First-principles data

Q: What does RPBE//rev-vdW-DF2 give for the bond-breaking step HCOOH* → COOH* + hydrogen adatom on molybdenum (110) with a preadsorbed (CH3)3CN density of 2.9 nm⁻² (surface cell area 1.75 nm²) (remark: any barrier to entering the layer is left out)?
A: The TS energy vs. gas-phase reactant is 0.13 eV.

Task: estimate the r2SCAN+rVV10 on rev-vdW-DF2 geometries result for an ordered monolayer of the sulfonic acid C12H26O3S (R-SO3H → RSO3* + ½ H2, R = dodecyl) on bare Pt(111) (5 molecules per nm², 1 per cell) (remark: not checked against measurements; includes a rearrangement of the surface).
Answer: reaction energy per molecule relative to the uncoated surface and gas-phase molecules (negative = favorable) -1.60 eV

Q: What does G0W0@ωB97X-D3(BJ)//ωB97X-D3(BJ) give for gaseous CoEt(CO)4 (name: tetracarbonyl(ethyl)cobalt) (remark: not checked against measurements)?
A: The binding energy of the occupied level numbered 7 from the HOMO, degenerate sets counted once is 14.5 eV, the binding energy of the occupied level numbered 8 from the HOMO, degenerate sets counted once is 15.0 eV, the binding energy of the occupied level numbered 9 from the HOMO, degenerate sets counted once is 15.2 eV, the binding energy of the occupied level numbered 10 from the HOMO, degenerate sets counted once is 16.0 eV, the binding energy of the occupied level numbered 11 from the HOMO, degenerate sets counted once is 16.3 eV and the binding energy of the occupied level numbered 12 from the HOMO, degenerate sets counted once is 16.5 eV.

Q: What does r2SCAN-D4/SMD//B3LYP-D4 with 12 explicit outer waters give for the acid dissociation [Hg(C3H4N2)(H2O)5]²⁺ ⇌ [Hg(C3H4N2)(OH)(H2O)2]⁺ + 2 H2O + H⁺ in water (ligand, in any protonation state: imidazole) (remark: the same calculation in ωB97M-V/SMD missed its lab check; the method's mean absolute error on like measurements is 2.6 log units)?
A: The pKa (25 °C) is 0.0.

Task: estimate the PBEsol on HSE06 geometries result for an Os atom occupying a Ga lattice site (OsGa) in monoclinic Ga2O3 (charge +2, spin 3/2, on the Ga site with 6 O at a mean 2.00 Å, about Cs symmetry, nucleus: Ga with 4 O at 1.82 to 1.92 Å, 3.39 Å from the atom with the most spin) (remark: the isotropic part lacks core polarization).
Answer: Fermi contact term for ⁶⁹Ga 14.0 MHz and Ga-69 dipolar hyperfine constant A_dip (A∥ = A_iso + 2A_dip) 1.40 MHz

Task: estimate the r2SCAN with semicore states result for an In atom (bonded to 4 O at 1.99 to 2.18 Å) in amorphous In2O3 (defect-free, quenched sample 5) (remark: such values missed their lab check, which had only other elements; a learned potential made the glass).
Answer: C_Q(¹¹⁵In) -288 MHz

Q: What does r2SCAN ΔSCF on r2SCAN+rVV10 geometries give for a C atom (in CH3Al; bonded to 3 H and Al) of the adsorbed product of the step AlMe2* → AlMe* + Me* (earlier: AlMe3 monomer dissociates at its bond to Me) on bare Al(111) (coverage 0.91 per nm²) (remark: its lab check passed, but had no case like this; the product may have lower forms)?
A: The binding energy of the C 1s photoemission line (zero at the Fermi level, calibrated using one measured line) is 283.69 eV.

Task: estimate the r2SCAN on r2SCAN+rVV10 geometries result for a surface Ta atom (bonded to 5 N, and to N of the adsorbate; 0.6 Å below the adsorbate-free surface's top heavy atom) beside intact adsorbed pyrrole on structurally distorted (100)-oriented cubic TaN with a bare surface (adsorbate coverage of 0.65 per nm²) (remark: the thin slab distorts; the surface is metastable, as it has a lower form).
Answer: Bader effective charge of tantalum in the ground state 1.92 e and Ta Bader charge (core-hole state, incl. hole charge) 1.42 e

Task: estimate the r2SCAN meta-GGA result for Sn-doped polar orthorhombic Hf0.5Zr0.5O2 (Pca2₁) with Sn on 6.25% of cation sites ((111) film, +2% biaxial strain, one Hf15Zr15Sn2O64 SQS) (remark: not checked against measurements).
Answer: unit-cell dimension a 5.340 Å, b 5.084 Å and c 5.110 Å

Q: What does HSE06 hybrid DFT give for near-interfacial oxygen vacancy in the SiO2/Ge(001) system (2.8 Å from interface 2 in a-SiO2, coordinated by 2 Si) (remark: one site in one model; not converged with the cell's size; this method missed its lab check)?
A: The Hubbard U of the defect level, U_eff, with q = +1 as the middle charge state is -1.52 eV.

Task: estimate the HSE06 hybrid DFT result for a Ge dangling bond (backed by three O) with added Cl near the interface of nitrided GeO2 on Ge(001) (5.1 Å from interface 1 on the amorphous GeO2 side) (remark: one site in one model; the defect moves or rebonds away from this site; the site was built around H, so may be tight; a lower structure may be missing; not checked against measurements).
Answer: binding energy referenced to a single Cl atom in vacuum (p-type limit with EF at the Ge VBM, positive for exothermic binding) 3.29 eV and binding energy relative to an isolated Cl atom with the Fermi level at Ge midgap (positive = bound) 3.62 eV

Task: estimate the HSE06 hybrid DFT result for a regular Ga atom (as a self-trapping site) near the interface of amorphous SiO2 on amorphous InGaZnO4 (2.0 Å from interface 1 in a-InGaZnO4, coordinated by 4 O) (remark: one site in one model; shallow levels aren't counted).
Answer: stable charge state across the a-InGaZnO4 band gap 0.00 e

Q: What does HSE06 on r2SCAN geometries give for a Zn atom (bonded to 4 O; 3.41 Å from the defect) at an O vacancy with one H 2.9 Å away (charge -1; as H on metal; the missing O was bonded to 1 Ga and 2 Zn; the metals nearest to the vacant site are Ga at 1.5 Å, Zn at 1.7 Å, Zn at 1.8 Å, Zn at 2.7 Å and Ga at 3.3 Å) in non-crystalline In–Ga–Zn oxide with [In]:[Ga]:[Zn] = 1:3:6 (remark: such values missed their lab check; a learned potential made the glass; metals trap two of the electrons, and in HSE06 such forms are almost never as stable as charge +1)?
A: The ⁶⁷Zn NMR quadrupolar coupling parameter C_Q is -24.1 MHz.

Task: estimate the r2SCAN meta-GGA result for Zr at the Rh(111)/TiN(111) coincidence interface with Ti-terminated TiN (interfacial solute density of one atom per 1.00 nm², 16:13 surface cells in coincidence at 13.9°, TiN side strained by -0.4% and -0.4%) (remark: this method missed its lab check; an idealized interface, with no sites tried inside the TiN; the conductor would break within itself first).
Answer: Rice-Wang change in work of separation per solute atom, solute on the TiN fracture surface (negative if embrittling) 2.92 eV and change in Griffith work of interfacial separation due to the solute, per unit area, solute on the TiN free surface after cleavage 0.47 J m⁻²

Q: What does HISS give for near-interface V_O, SiO2 on the polar faces of Al0.25Ga0.75N (amorphous SiO2 on Al0.25Ga0.75N(0001) (metal polarity), interface 1, 1.0 Å into the SiO2) (remark: one site in one model; a metastable level in HSE06; the same calculation in HSE06 missed its lab check)?
A: The thermodynamic charge transition level ε(+1/0) referenced to the Al0.25Ga0.75N valence band maximum is 2.35 eV.

Q: What does RPBE//r2SCAN+rVV10 give for the etch reaction MnCl2(s) + 2 HBr(g) → MnBr2(g) + 2 HCl(g) of MnCl2 (bulk) (R-3m) (remark: only r2SCAN+rVV10 has a lab check's verdict)?
A: The overall reaction energy per atom removed is 0.66 eV.